DFT results

tetragonal NaPd2GaSe4 [#129] by HSE -> formation energy -0.69 eV atom⁻¹
tetragonal FeTaO4 [#113] by r²SCAN -> formation energy -2.50 eV atom⁻¹
monoclinic Tl2Mg10Cd4InAlSe16 [#6] by r²SCAN -> formation energy -1.11 eV atom⁻¹
SrHfN2 [P63/mmc] by r²SCAN -> formation energy -1.60 eV atom⁻¹
tetragonal Cd5SeS4 [#87] by r²SCAN -> formation energy -0.71 eV atom⁻¹
monoclinic Na2BiSbSe4 [#10] by r2SCAN+rVV10 -> formation energy -0.79 eV atom⁻¹
TiSn2O6 [Pnn2] by HSE -> formation energy -2.17 eV atom⁻¹
hexagonal La3IrSb5 [#193] by r2SCAN+rVV10 -> formation energy -0.94 eV atom⁻¹